Simulation summary

We ran evGW0@r2SCAN on orthorhombic VTlF₈ in No. 38 and found that its optical absorption threshold at 10 per micron is 6.283 eV, its R at 589 nm is 6.184 %, its refractive index at a wavelength of 589 nm is 1.662, its optical extinction coefficient at a wavelength of 589 nm is 0.000, its refractive index at a wavelength of 193 nm is 2.313 and its optical extinction coefficient at a wavelength of 193 nm is 0.263. We ran r2SCAN+SOC on orthorhombic InAu in No. 62 (+2.4% strain applied along the [100] axis) and found that its average DOS within approximately ±0.2 eV of the Fermi level is 0.308 states/eV per atom and its longitudinal stress in uniaxial tension (+) or compression (−) is 0.620 GPa.